## hydroxylated monoclinic HfO2(001) surface (7.6 bridging OH/nm²), surface Hf atom (bonded to 6 O, and to F of the adsorbate; 1.0 Å below the adsorbate-free surface's top heavy atom; Hf-O 2.06 to 2.27 Å, Hf-adsorbate F 1.99 Å; one of 2 alike) beside reacted NF3 (split into NO (with O from the slab, on O) and 3 × F (on Hf)), coverage 0.95 × 10¹⁴ cm⁻²
HSE06 ΔSCF on r2SCAN+rVV10 geometries results
remark: its lab check passed, but had no case like this; other products may be lower; less sure for a transition metal in a compound
core-level Hf 4f7/2 binding-energy shift (relative to the substrate's own line): 0.52 eV